tetragonal RhCuAl4 (I422, No. 97), +1% [110] uniaxial strain | GGA-PBE | mean transverse strain: -0.313 %
hexagonal ordered Ta0.5Nb0.5Co3 (P-6m2, No. 187), +2.4% [0001] uniaxial strain | GGA-PBEsol | mean transverse strain: -0.562 %
trigonal Ag8Cu7Al (P3m1, No. 156), +0.75% [11-20] uniaxial strain | GGA-PBE | mean transverse strain: -0.280 %
Pd4Se (P-421c), +0.5% uniaxial strain along [001] | r2SCAN meta-GGA | mean transverse strain: -0.203 %
tetragonal EuMnCoAs2 (I-4m2, No. 119), -2.4% [110] uniaxial strain | GGA-PBEsol | mean transverse strain: 1.097 %
rhombohedral LiSbTi2S6 (R3, No. 146), +1.5% [0001] uniaxial strain | GGA-PBE | mean transverse strain: -0.438 %
rhombohedral Y2NP (R-3m, No. 166), +1.6% [1-100] uniaxial strain | GGA-PBEsol | mean transverse strain: -0.432 %
Li2TaNbO6 (R3), +2.4% uniaxial strain along [1-100] | GGA-PBEsol | mean transverse strain: -0.489 %
IrPtCo2Cu2 (P3m1), +0.5% uniaxial strain along [0001] | GGA-PBEsol | mean transverse strain: -0.099 %
wurtzite InSb, +2.4% [1-100] uniaxial strain | GGA-PBE | mean transverse strain: -0.604 %
rhombohedral Sc4InAl2N7 (R3m, No. 160), +1.5% [1-100] uniaxial strain | GGA-PBE | mean transverse strain: -0.343 %
rhombohedral ZrTaC2 (R-3m, No. 166), -2% [0001] uniaxial strain | GGA-PBEsol | mean transverse strain: 0.506 %